Within r2SCAN ΔSCF on HSE06 geometries, a Ga atom (bonded to 3 N at 1.86 to 1.91 Å; 1.3 Å from the defect's centre; 1.0 Å into the GaN from the interface at the Ga face (0001) of GaN) at a Ga dangling bond (backed by three N) with added Cl (charge +2; 0.1 Å into the amorphous SiO2 from the interface at the Ga face (0001) of GaN) in a stack of SiO2 on the polar faces of GaN (remark: atoms' shifts narrowly missed their lab check; one small model of the interface; the passivant doesn't stay bonded at the defect; the defect has rebonded away from its first site) is found to have a core-level Ga 2p binding-energy shift (relative to the mean line inside the GaN without the defect) of 1.69 eV.
Within LAK ΔSCF on r2SCAN geometries, a Ga atom (neighbours O at 1.84, 1.87 and 1.88 Å; H at 1.61 Å; nearest metal Zn at 3.18 Å; 1.61 Å from the defect) at an O vacancy holding two H (charge 0; as two H on metals; the missing O was bonded to 2 In, 1 Ga and 1 Zn; nearest metals In at 2.0 Å, Ga at 2.3 Å, Zn at 2.6 Å, In at 2.6 Å and Zn at 3.5 Å) in low-density a-InGaZnO$_{4}$ model with ρ = 4.75 g·cm⁻³ (remark: not checked against measurements; a learned potential made the glass; includes a lasting rearrangement of the glass) is found to have a core-level Ga 2p binding-energy shift (relative to its element's mean in the defect-free film) of 0.20 eV.
Within r2SCAN ΔSCF, a Ga atom (neighbours O at 1.79, 1.86, 1.87 and 1.91 Å; nearest metal Ga at 3.20 Å; 2.1 Å from the defect) at an O vacancy (charge +2; the missing O was bonded to 3 Ga; nearest metals Ga at 1.9 Å, Ga at 2.1 Å, Ga at 2.4 Å, Ga at 3.1 Å and In at 3.3 Å) in amorphous In-Ga-O with In:Ga = 1:2 (remark: not checked against measurements; a learned potential made the glass; without the cell's charged background, about 0.2 eV higher per unit of positive charge) is found to have a core-level Ga 2p binding-energy shift (relative to its element's mean in the defect-free film) of 0.21 eV.
Within r2SCAN ΔSCF, a Ga atom (neighbours O at 1.85, 1.86, 1.89, 1.94 and 2.25 Å; nearest metal Ga at 2.91 Å) in amorphous Ga-Zn-O with Ga:Zn = 5:1 (pristine structure from quench run 5) (remark: not checked against measurements; a learned potential made the glass) is found to have a core-level Ga 2p binding-energy shift (relative to its element's mean in the defect-free film) of 0.13 eV.
Within HSE06 ΔSCF on r2SCAN geometries, a Ga atom (with a share of the trapped electrons; neighbours O at 1.88, 1.89 and 1.90 Å; nearest metal In at 2.73 Å; 1.61 Å from the defect) at an O vacancy (charge 0; the missing O was bonded to 2 In and 1 Ga; nearest metals Ga at 1.6 Å, In at 1.8 Å, In at 2.5 Å, In at 3.3 Å and In at 3.5 Å) in amorphous In-Ga-Zn oxide (In:Ga:Zn = 4:1:1) (remark: not checked against measurements; a learned potential made the glass) is found to have a core-level Ga 2p binding-energy shift (relative to its element's mean in the defect-free film) of -0.49 eV.
A Ga atom (neighbours O at 1.87, 1.88 and 1.90 Å; H at 1.54 Å; nearest metal Zn at 3.08 Å; 1.54 Å from the defect) at an O vacancy holding two H (charge 0; as two H on metals; the missing O was bonded to 2 Ga and 1 Zn; nearest metals Ga at 1.8 Å, Ga at 2.1 Å, Zn at 2.1 Å, Ga at 3.5 Å and Zn at 3.7 Å) in amorphous Ga-Zn-O with Ga:Zn = 1:1 was studied in HSE06 ΔSCF on r2SCAN geometries (remark: not checked against measurements; a learned potential made the glass), where its core-level Ga 2p binding-energy shift (relative to its element's mean in the defect-free film) equals 0.08 eV.
Within r2SCAN ΔSCF, a Ga atom (neighbours O at 1.82, 1.82, 1.86 and 1.88 Å; nearest metal In at 2.95 Å) in amorphous In-Ga-Zn-O (In:Ga:Zn = 1:1:2) (pristine structure from quench run 7) (remark: not checked against measurements; a learned potential made the glass) is found to have a core-level Ga 2p binding-energy shift (relative to its element's mean in the defect-free film) of -0.13 eV.
A Ga atom (with a share of the trapped electrons; neighbours O at 1.86, 1.87, 2.03 and 2.28 Å; nearest metal Ga at 2.40 Å; 3.0 Å from the defect) at interstitial H (charge -1; as a hydroxyl; nearest metals Ga at 2.3 Å, Ga at 2.3 Å, Ga at 2.4 Å, Ga at 2.5 Å and Ga at 2.9 Å) in non-crystalline Ga$_{2}$O$_{3}$ was studied in LAK ΔSCF on r2SCAN geometries (remark: not checked against measurements; a learned potential made the glass; metals trap two of the electrons; includes a lasting rearrangement of the glass; without the cell's charged background, about 0.2 eV higher per unit of positive charge), where its core-level Ga 2p binding-energy shift (relative to its element's mean in the defect-free film) equals -0.66 eV.